Simulation summary

## In2Y6O in Fm-3m, (100) slab, Y2In2 termination above Y4O
r2SCAN meta-GGA results
work function: 3.0 eV

## Cu2ZnSnSe2S2 in Fmm2, (010) surface, ending in ZnSnS2 over Se
r2SCAN meta-GGA results
work function: 5.3 eV

## Ni5Co in C2/m, (001) slab, Ni termination above Ni, Ni and Co
r2SCAN meta-GGA results
work function: 4.5 eV

## Co5Y in P6/mmm, (10-11) slab, YCo2 termination above Co
r2SCAN meta-GGA results
work function: 3.4 eV

## orthorhombic NbSrO3, (100) slab, O termination above SrNbO
r2SCAN meta-GGA results
work function: 2.8 eV

## In6PtSr in P4/mmm, (100) slab, 4 In termination above SrPtIn2
r2SCAN meta-GGA results
work function: 4.2 eV

## SrPdPt in Imma, (011) surface, ending in half a plane of Pd over Sr
r2SCAN meta-GGA results
work function: 2.5 eV

## Au2RhSc in P4/mmm, (100) slab, RhAu termination above ScAu
r2SCAN meta-GGA results
work function: 4.8 eV

## Ba12FeSi3S20 in Pm, (012) surface, ending in 2 Ba over 2 S, Ba2S2, 4 S, 2 Ba, Si2S2 and SiS2
r2SCAN+rVV10 results
work function: 4.0 eV

## AlCo3Y3 in Cmcm, (001) slab, Y termination above Co
r2SCAN meta-GGA results
work function: 3.1 eV

## Zr2CN in P4/mmm, (001) slab, ZrN termination above ZrC
r2SCAN meta-GGA results
work function: 2.2 eV

## Ba8Pt5 in Amm2, (010) surface, ending in Ba over Ba and Pt
r2SCAN meta-GGA results
work function: 2.3 eV